DFT results

When a Cl atom (in Cl3HOTa; bonded to Ta; Cl-Ta 2.26 Å) of the adsorbed product of the step O-TaCl4* + H2O → O-TaCl3(OH)* + HCl (earlier: TaCl5 binds at O-H and loses Cl as HCl) on (101)-oriented α-cristobalite SiO2 with a single-silanol surface concentration of 4.9 × 10¹⁴ cm⁻² (surface coverage 0.61 nm⁻²) is calculated with r2SCAN+rVV10 (remark: the product may have lower forms), the height relative to the topmost heavy atom of the surface before adsorption is 2.7 angstrom.
We ran r2SCAN + defect scattering theory on the V(Ta) defect in Ta (tantalum) [Im-3m, cubic] and found that its Δρ0/c in the dilute limit is 6.57 μΩ cm per at.%.
We ran DFT-r2SCAN on a Ga atom (neighbours O at 1.85, 1.85, 1.86 and 1.93 Å; nearest metal Ga at 3.05 Å; 4.61 Å from the defect) at an O vacancy (charge +1; the missing O was bonded to 1 In and 2 Ga; nearest metals Ga at 1.8 Å, Ga at 2.0 Å, In at 2.1 Å, Ga at 3.6 Å and Ga at 3.6 Å) in amorphous oxide of In and Ga in the atomic ratio 1:5 (remark: a learned potential made the glass; this form is never the stable one in HSE06) and found that its atomic s spin population ρs in the PAW sphere is 0.003 electrons, its on-site p spin magnetisation within the PAW radius is 0.003 electrons and its d contribution to the atomic spin moment inside the PAW sphere is 0.001 electrons.
We ran RPBE//r2SCAN+rVV10 on the reaction Ga* + 3 F* + 2 CH4(g) → Ga vacancy + GaF(CH3)2(g) + 2 HF(g) at a top Ga atom (originally bonded to 6 F) on sixfold-coordinated site on GaF3(01-12) (cell area 2.01 nm²) (remark: r2SCAN+rVV10 missed its lab check on which materials etch) and found that its net reaction energy per atom removed is 3.57 eV.
When bis(ethylcyclopentadienyl)ruthenium adsorbed on a full inhibitor layer of aniline (bound by aniline + OH* → C6H6N* + H2O; 4.5 per nm²) on amorphous Al2O3 with 7.2 OH per nm² (1.11 nm² cell) is calculated with r2SCAN+rVV10 (remark: one patch of a glass that a learned potential made; the slab has a lower form), the smallest adsorbate–inhibitor H–H separation is 2.28 angstrom, the z-position of the precursor Ru relative to the top heavy atom of the undisturbed layer is 2.8 angstrom and the net Bader charge on the adsorbed molecule is 0.01 e.
We ran HISS on H at an interstitial site in amorphous In-Ga-Zn oxide (In:Ga:Zn = 1:3:6 at. ratio) (154-atom cell, configuration 2) (remark: a learned potential made the glass; the activation energy is too high, to judge by measurements) and found that its activation energy for long-range migration out of the deepest trap site, charge +1 is 1.33 eV.
When OH⁻ formation via Te atom loss upon electron attachment to gas-phase Te(OH) is calculated with B2GP-PLYP-D3(BJ)//ωB97X-D3(BJ) (remark: not checked against measurements), the thermodynamic threshold energy at 0 K is 0.84 eV.
We ran rev-vdW-DF2 on the reaction Ti(CH3)(Cp)* → Ti(Cp)* + CH3* on Si-terminated C54-TiSi2(111) (remark: this method missed its lab check) and found that its barrier height from the adsorbed reactant to the transition state is 0.12 eV.
We ran r2SCAN+rVV10 on a 6-atom Co cluster on Si(111), with one CH3 on each top Si atom (lowest heaped or upright form) and found that its minimum Co-Co interatomic distance in the cluster is 2.26 angstrom, its shortest bond length to surface H is 2.06 angstrom, its cluster charge by Bader (QTAIM) partitioning is 0.08 e, its cluster net spin magnetic moment from Hirshfeld analysis is 13.8 μB and its binding energy of the cluster to the surface, relative to the free cluster in the same frozen geometry (positive if bound) is 0.70 eV.
We ran harmonic transition-state theory on optB88-vdW//rev-vdW-DF2 on CH3CHCH(ads) → CH2CHCH(ads) + H(ads) on Si-terminated IrSi(011) (axes b < a < c) (remark: the same calculation in rev-vdW-DF2 missed its lab check on barriers) and found that its log10 of the forward rate coefficient in s⁻¹ at 200 °C is 4.4, its log10 of the forward rate coefficient in s⁻¹ at 300 °C is 6.0, its log10 of the forward rate coefficient in s⁻¹ at 400 °C is 7.1 and its log10(k_rev/s⁻¹) at 300 °C, per site at unit coverages is 3.7.
We ran DFT-r2SCAN on an O atom (neighbours Zn at 1.89 Å (which has 4 O), Zn at 1.90 Å (4 O), In at 2.06 Å (5 O); 2.43 Å from the defect) at interstitial H (charge 0; as H on metal; nearest metals Zn at 1.8 Å, In at 2.1 Å, In at 2.7 Å, Ga at 3.2 Å and In at 3.5 Å) in a-InGaZnO4 (cooling rate 270 K/ps) (remark: a learned potential made the glass; the structure isn't a minimum in HSE06; this form is never the stable one in HSE06) and found that its atomic s spin population ρs in the PAW sphere is 0.004 electrons and its on-site p spin magnetisation within the PAW radius is 0.119 electrons.
When the etch step CF4(g) → CF3 (on 1 O and 1 Sr) + F (on 4 Sr and 1 Ti) (CF4 breaking its C-F bond) on clean tetragonal SrTiO3(001) with SrO as the outermost layer (cell area 1.21 nm²) is calculated with RPBE//r2SCAN+rVV10 (remark: not checked against measurements), the activation barrier relative to the adsorbed state is 1.79 eV, the energy of the TS referenced to the separated reactants is 1.88 eV, the barrier height for the reverse reaction is 4.81 eV and the overall energy barrier (largest energy rise from any state to any later state) is 1.88 eV.
When ion-pair production in the gas phase (e + LaCl2(NCO) → LaCl2⁺ + NCO⁻ + e) is calculated with r2SCAN-D4//ωB97X-D3(BJ) (remark: not checked against measurements), the thermodynamic threshold energy at 0 K is 7.66 eV.
We ran rev-vdW-DF2//r2SCAN+rVV10 on hydroxylated wurtzite ZnO(0001), with 5.6 bridging OH per nm², after replacing 0.9 OH per nm² by F (1.08 nm² cell) (remark: the polar slab has an unscreened field) and found that its change in the vacuum level from the unmodified surface, with potentials aligned deep in the slab is 0.42 eV.
When the gas-phase dissociation SiF2(SMe) → SiF2 + SMe is calculated with PBE0-D3(BJ)//ωB97X-D3(BJ) (remark: not checked against measurements), the bond dissociation energy at 0 K is 1.80 eV.
When an ordered monolayer of the thiol C6H6S (R-SH → RS* + ½ H2, R = phenyl) on clean Cu(111) (grafting density 3.64 molecules/nm², 1 per simulation cell) is calculated with rev-vdW-DF2 (remark: this kind of calculation missed its lab check; without the metal adatoms that real thiolates bind; such tilts were far too large), the chain tilt θt away from the perpendicular to the surface is 47 deg.
When ion-pair production in the gas phase (e + Cu(OH)2 → Cu(OH)⁺ + OH⁻ + e) is calculated with PBE0-D3(BJ)//ωB97X-D3(BJ) (remark: not checked against measurements), the thermodynamic threshold energy at 0 K is 10.62 eV.
When an O atom (bonded to 2 Si at 1.61 to 1.62 Å with an angle of 130°; 6.7 Å into the amorphous SiO2 from the interface) in a stack of (001)-oriented monoclinic HfO2 on amorphous SiO2 is calculated with r2SCAN ΔSCF on HSE06 geometries (remark: atoms' shifts narrowly missed their lab check; one small model of the interface; includes this model's interface dipole), the EB(O 1s) − mean EB(O 1s, monoclinic HfO2 interior) is 1.80 eV.
We ran r2SCAN + Boltzmann transport with a constant relaxation time on LaPdP [P63/mmc] (r2SCAN structure) (remark: this method missed its lab check on Hall coefficients for a constant mean free path; the mean Hall coefficient's sign depends on the scattering that is assumed; so anisotropic that a polycrystal's value can lie far from the mean) and found that its initial slope dρ_H/dB of the ordinary Hall resistivity for B ∥ a at 295 K (negative if electron-like) is 32.0 ×10⁻¹⁰ m³/C, its RH (ordinary, B → 0, B ∥ c, T = 295 K, negative if electron-like) is 42.2 ×10⁻¹⁰ m³/C and its ordinary RH at 295 K (low-field limit, directional average, negative if electron-like) is 35.4 ×10⁻¹⁰ m³/C.
We ran ωB97M-V//ωB97X-D3(BJ) on the gas-phase ion-pair formation e⁻ + La(iPr-fmd)2 → La(iPr-fmd)⁺ (rearranged) + iPr-fmd⁻ + e⁻ (iPr-fmd: N,N'-diisopropylformamidinato) (remark: not checked against measurements) and found that its thermodynamic threshold energy at 0 K is 7.30 eV.
When the aqueous cleavage of the Si-O bond of Si(CH3)3-OSi(OH)3 (a cluster model of a silylated oxide or low-k film) by water (helped by NH4⁺) (3 further explicit waters, etchant at 1 mol/L, direct path with no adduct) is calculated with ωB97M-V/SMD//B3LYP-D4 (remark: this method missed its lab check), the activation free energy at 25 °C (largest rise from the reactants or any earlier minimum) is 127.7 kJ mol⁻¹, the log10 of the Eyring rate constant per bond (s⁻¹) at 25 °C and 1 M etchant is -9.6 and the log10 of the bimolecular Eyring rate constant per bond (L mol⁻¹ s⁻¹, 25 °C, dilute limit) is -9.6.
When Ba:ZrO2 in the antipolar Pbca phase, 3.12 cation% Ba, with compensating V_O on 1.56% of O sites (-1% biaxial strain relative to the polar phase's (001) plane, lowest-energy orientation for this phase, one Zr31BaO63 SQS cell) is calculated with HSE06 on r2SCAN+rVV10 geometries (remark: not checked against measurements), the total energy relative to the ferroelectric orthorhombic (Pca2_1) film is -14.6 meV per formula unit.
We ran r2SCAN on r2SCAN+rVV10 geometries on an N atom (in C4H15HfN4; bonded to H, N and Hf; accepting an H bond from N) of the adsorbed product of the step N-Hf(NMe2)3* + N2H4 → N-Hf(NMe2)2(NHNH2)* + HNMe2 (earlier: Hf(NMe2)4 binds at N-H and loses NMe2 as HNMe2) on (0001) surface of β-Si3N4 with NH2 and NH coverages of 6.0 and 6.0 nm⁻² (surface coverage 0.67 nm⁻²) (remark: the product may have lower forms) and found that its Bader atomic charge q(N) in the electronic ground state is -0.95 e, its net Bader charge of the core-ionized nitrogen atom, core-hole charge included is -0.91 e and its increase in the adsorbate's Bader electron population with the core hole (an overestimate of the charge transfer) is 0.19.
We ran ωB97X-D3(BJ) on the reactant complex of the gas-phase abstraction Ir(MeCp)(chd) + CH3 → Ir(cyclo[CH2CHCHCHCHCH])(MeCp) + CH4 (doublet; chd: 1,3-cyclohexadiene) and found that its S − S(separated reactants) at 298 K and 1 bar is -98.9 J/(mol K), its net Hirshfeld charge on the first reactant moiety is 0.00 e and its fragment spin population of reactant 1 is 0.02.
We ran r2SCAN+rVV10 on one Ga adatom on free-standing monolayer h-BN with a four-atom hole (one N and its three neighbours) whose 6 rim atoms are replaced by O (remark: not checked against measurements) and found that its cross-layer diffusion barrier starting at the landing site is 0.37 eV.
When Ta on Zr's site beside an adatom of H in free-standing monolayer 1T-ZrS2 is calculated with DFT-HSE06 (remark: such sites, shapes and spins missed their lab check), the total spin magnetisation (q = 0) is 0.0 μB, the Ta–H bond length to the nearest neighbor (q = 0) is 1.71 angstrom, the net Bader charge of Ta in the 0 charge state is 2.16 e, the H–Ta bond length to the nearest neighbor (q = 0) is 1.71 angstrom, the net Bader charge of H in the 0 charge state is -0.23 e and the total spin magnetisation (q = -1) is 1 μB.
When gaseous FeBr2(CO)⁺ (sextet, cation of: dibromo(carbonyl)iron) is calculated with ωB97X-D3(BJ), the ZPE correction is 0.250 eV, the lowest vibrational frequency in the harmonic approximation is 31 cm^-1 and the maximum harmonic vibrational wavenumber is 2366 cm^-1.
When the gas-phase dissociative ionization e⁻ + PbMe → Pb⁺ + CH3 + 2 e⁻ is calculated with r2SCAN-D4//ωB97X-D3(BJ) (remark: not checked against measurements), the thermodynamic threshold energy at 0 K is 8.56 eV.
We ran LAK on r2SCAN geometries on an O atom (bonded to 1 In and 2 Ga at 1.83 to 2.27 Å) in non-crystalline In–Ga–Zn oxide with [In]:[Ga]:[Zn] = 2:1:1 (defect-free quenched configuration #5) (remark: such values missed their lab check; a learned potential made the glass) and found that its ¹⁷O NMR quadrupolar coupling parameter C_Q is 3.83 MHz.
When a Ta vacancy in a stack of amorphous HfO2 between TaN(001) electrodes (electrode plane in contact with the oxide, interface 1, first shell of 5 N + 1 O, defect coverage 8.0×10¹³ cm⁻²) is calculated with LAK (remark: one site in one model; the oxide holds a little charge at the Fermi level; only its sign was checked against measurements), the change in electron barrier height, ΔΦB,n (positive = higher EWF) is 0.11 eV.
We ran PBEsol ΔSCF on r2SCAN geometries on a Si atom (bonded to 1 H at 1.58 Å, 4 O at 1.71 to 1.89 Å and 1 N at 1.94 Å; bonded to the added H; 2.1 Å into the amorphous SiO2 from the electrode's outer plane) at interstitial H (2.0 Å into the amorphous SiO2 from the electrode's outer plane) in a stack of TiN(001)–amorphous SiO2–TiN(001) junction with O added at an areal density of 1.7 nm⁻² (remark: atoms' shifts narrowly missed their lab check; one small model of the interface; the oxide's binding energies are probably too high) and found that its Fermi-level-referenced Si 2p binding energy (calibrated with one measured line) is 102.63 eV.
When the conversion of surface-bound cyclo[CH(SiCl2)CHCHCHCH] to surface-bound cyclo[CH(SiCl)CHCHCHCH] and one chlorine adatom on the scandium/silicon-terminated (010) face of ScSi (cell edges c < a < b) is calculated with harmonic transition-state theory on rev-vdW-DF2 (remark: this method missed its lab check on barriers; the program warned about an electronic state; the saddle is mainly another motion than the bond's breaking; further bonds break past the saddle), the log10 of the forward rate coefficient in s⁻¹ at 200 °C is 8.2, the log10 of the forward rate coefficient in s⁻¹ at 300 °C is 8.9, the log10 of the forward rate coefficient in s⁻¹ at 400 °C is 9.4 and the log10(k_rev/s⁻¹) at 300 °C, per site at unit coverages is 10.7.